Simulation summary

Within DFT-PBEsol, the band of the rock of CH3 bonded to Mo (the higher in wavenumber of 2 such; one mode per cell) at the reacting site after the step O-MoCl4* + AlMe3 → O-MoMeCl3* + AlMe2Cl (earlier: MoCl5 binds at O-H and loses Cl as HCl) on low-cristobalite SiO2(101) (single-silanol coverage: 4.9 nm⁻²) (1.6 nm² surface cell) (remark: not checked against measurements; the product may have lower forms) is found to have an IR band intensity per simulation cell (electric field along the surface normal) of 0.2 km/mol.